Computed values

* amorphous SiO₂ with 4.1×10¹⁴ OH/cm², reaction O-H* + Mo(C6H6)2 → O-Mo(C6H6)(C6H6·H)*, cell footprint 1.45 nm²: rev-vdW-DF2//r2SCAN+rVV10 (remark: r2SCAN+rVV10 missed its lab check on barriers; a lower path may exist; a structure isn't fully relaxed; one patch of a glass that a learned potential made; the slab has a lower form) transition-state energy (relative to the separated reactants) 0.01 eV